SiH2 adsorbed on α-cristobalite SiO2(101) with 4.9 × 10¹⁴ single silanols per cm², coverage 0.61 per nm², intact | HSE06-D3//r²SCAN+rVV10 (remark: the same calculation in r2SCAN+rVV10 missed its lab check; at best metastable, as a reacted form is lower in r2SCAN+rVV10) | adsorption energy (negative if bound): -1.31 eV